When Cr3Ge on Ge(110) is calculated with r²SCAN with HSE06 band edges, the barrier height ΦBn is 0.530 eV and the barrier height ΦBp is 0.123 eV.
When a Hf2S(0001)/Mg4Nb2O9(0001) junction is calculated with r²SCAN+rVV10, the shortest interatomic distance across the interface is 2.12 Å and the dipole potential step across the interface is 2.47 eV.
We ran r²SCAN+rVV10 on CuFSSr (P4/nmm) and found that its modulus of rigidity (G) is 39 GPa and its E is 101 GPa.
When F-43m BeTe(110) on I4/mmm Ba2PbO4(001) is calculated with r²SCAN+rVV10 with HSE06 band edges, the valence band offset Ev(BeTe) − Ev(Ba2PbO4) is 1.51 eV and the conduction band offset Ec(BeTe) − Ec(Ba2PbO4) is 1.49 eV.